DFT results

When In3GaP3Bi (Cm) is calculated with PET-OMAD-S (machine-learned potential), the lowest zone-centre optic mode frequency (negative when imaginary) is 25.57 1/cm.
We ran r²SCAN on YIrAl6 (P4/mmm) and found that its lowest zone-centre optic mode frequency (negative when imaginary) is 53.38 1/cm.
When RuPd4IrSi3 (Amm2) is calculated with GGA-PBEsol, the lowest zone-centre optic mode frequency (negative when imaginary) is 64.65 1/cm.
We ran HSE on LaCuAuSn2 (I-4m2) and found that its lowest zone-centre optic mode frequency (negative when imaginary) is -34.86 1/cm.
When CoIr2Pd2 (I4/mmm) is calculated with MACE-MPA-0 (machine-learned potential), the lowest zone-centre optic mode frequency (negative when imaginary) is 82.96 1/cm.
We ran HSE on Ba4Fe (Pm-3m) and found that its lowest zone-centre optic mode frequency (negative when imaginary) is 33.16 1/cm.
When Pb3SnHgSe5 (R3m) is calculated with PET-OMat-S (machine-learned potential), the lowest zone-centre optic mode frequency (negative when imaginary) is 17.02 1/cm.
When NbVInC (P-3m1) is calculated with GGA-PBEsol, the lowest zone-centre optic mode frequency (negative when imaginary) is 68.17 1/cm.
We ran PET-OMat-S (machine-learned potential) on Hf4InGaN2 (P-6m2) and found that its lowest zone-centre optic mode frequency (negative when imaginary) is 51.20 1/cm.
We ran r²SCAN on AlMnPd6 (P4/mmm) and found that its lowest zone-centre optic mode frequency (negative when imaginary) is 34.95 1/cm.
We ran DFT-LDA on CSe2 (P42/mnm) (pressure: 3 GPa) and found that its lowest zone-centre optic mode frequency (negative when imaginary) is 37.12 1/cm.
We ran GGA-PBEsol on Rb3Cl2Br (P-3m1) and found that its lowest zone-centre optic mode frequency (negative when imaginary) is 50.31 1/cm, its relative permittivity εr (electronic contribution, averaged over directions) is 2.465, its n_avg (long-wavelength limit, mean over directions) is 1.570 and its optical birefringence (extraordinary minus ordinary) is -0.001.